First-principles data

| compound | space group | method | bulk modulus B [GPa] |
|---|---|---|---|
| tetragonal NaMgBN₂ | I-4m2 | PBEsol | 71 |